Calculations on rhombohedral BiSe₃ in R3m with GFN1-xTB (tight binding) yield a cell volume per atom of 22.4 Å³/atom. With LDA, we obtain for Mg2ZnO3 in P-3m1 (+2.4% biaxial strain in the (0001) plane, other dimensions held) a conduction-band effective mass of 0.31 m_0. Calculations on K2YAuCl6 in Fm-3m with HSE06 yield a theoretical E_gap of 3.56 eV. Calculations on tetragonal ordered Hf₀.₅Ti₀.₅N in P4/mmm (+2% biaxial strain in the (001) plane) with PET-OMAD-S (machine-learned potential) yield a frequency of the lowest Γ-point optical mode (negative values denote imaginary frequencies) of 195.0 1/cm. Calculations on rhombohedral YTaC₂ in R3̄m with PET-MAD-S 1.6 (machine-learned potential) yield a cell volume per atom of 13.3 Å³/atom. Calculations on rhombohedral PbFe₂TiO₆ in R3 with PBE+U yield a magnetization M of 0.00 Bohr magnetons per atom. Calculations on monoclinic ordered Cd₀.₇₅Zn₀.₂₅S in Pm (+1% biaxial strain in the (001) plane) with PBEsol yield a cell volume per atom of 23.6 Å³/atom. With GFN1-xTB (tight binding), we obtain for SnGeSi6 in R3m (at 2 GPa) (remark: without LO-TO splitting) a maximum zone-center phonon frequency (no LO-TO splitting) of 473 1/cm. Calculations on ZrWSi2 in Pmmm with r²SCAN (remark: doubtful: the k-mesh, or the interpolation on it, may be too coarse) yield a density of states N(E) averaged over approximately EF ± 0.2 eV of 0.514 states/eV per atom. Calculations on Tl3TaSe4 in I-43m with RPBE yield a cell volume per atom of 35.8 Å³/atom. With PBEsol, we obtain for monoclinic NaVO₂ in C2/m (+1% biaxial strain in the (001) plane, other dimensions held) a magnetization M of 0.00 Bohr magnetons per atom. With PBEsol, we obtain for rhombohedral CsLuF₄ in R3̄m an elastic constant C44 of 29.17 GPa, a νH of 0.302, a polycrystalline longitudinal elastic wave velocity vl of 3.915 km/s, a shear sound speed (polycrystalline) of 2.085 km/s and a Debye characteristic temperature from elastic data of 269.4 K. With PBE, we obtain for tetragonal Ca₂MnCuO₆ in P4/mmm (remark: doubtful: it includes the strain energy of another functional's geometry) a ΔHf of -1.82 eV/atom. Calculations on tetragonal ordered Sn₀.₅Ge₁.₅Pb in I4̄m2 with PBE yield a length of lattice vector a of 4.497 Å, a unit-cell parameter c of 19.16 Å, a D_calc of 6.438 g/cc, a mean nearest-neighbour (NN) spacing of 2.747 Å, a shortest Pb–neighbor distance in the first coordination shell of 2.776 Å and a maximum first-shell bond length around lead of 2.780 Å. Calculations on rhombohedral Si₅CGe₄ in R3m (+3% uniaxial strain along [1-100], other dimensions held) with r²SCAN yield a theoretical E_gap of 0.00 eV. With rev-vdW-DF2, we obtain for NaLaTi2O6 in I-42m (+2.4% biaxial strain in the (100) plane) a cell volume per atom of 11.9 Å³/atom. With r²SCAN, we obtain for monoclinic NaMoV₅O₁₅ in Cm a magnetization M of 0.09 Bohr magnetons per atom. With LDA+SOC, we obtain for hexagonal YP₂ in P6/mmm a density of states N(E) averaged over approximately EF ± 0.2 eV of 0.403 states/eV per atom and an average vF of 9.345 10⁵ m/s. Calculations on orthorhombic HfGe₂SiO₈ in Pmmm with SevenNet-l3i5 (machine-learned potential) yield a frequency of the lowest Γ-point optical mode (negative values denote imaginary frequencies) of 83.33 1/cm. Calculations on ScAlN2 in P4/mmm (+1.5% biaxial strain in the (100) plane) with PET-MAD-S 1.6+D3(BJ) (machine-learned potential) yield a cell volume per atom of 10.1 Å³/atom. With HSE06, we obtain for monoclinic Mg₂Sc₂AlGaO₈ in Pm a theoretical direct gap Eg,dir of 5.455 eV. When unstrained BaTiO3 (perovskite, P4mm) is measured, the band gap is 3.3 eV (approximate). Calculations on orthorhombic barium metatitanate (+1.5% uniaxial strain along [001], other dimensions held) with GW (G₀W₀@PBEsol) yield a theoretical E_gap of 3.92 eV. With MACE-MPA-0+D3(BJ) (machine-learned potential), we obtain for tetragonal Cu₂GaBS₄ in I4̄ an elastic constant C44 of 52.60 GPa, a νH of 0.322, a polycrystalline longitudinal elastic wave velocity vl of 5.914 km/s, a shear sound speed (polycrystalline) of 3.028 km/s and a Debye characteristic temperature from elastic data of 400.8 K. With HSE06, we obtain for a 2D sheet of Hf₂ZrSnSe₈ (+1% biaxial strain in its plane) (remark: doubtful: the step to a band edge, which was taken from another method's bands, may not hold here) a theoretical E_gap of 0.00 eV.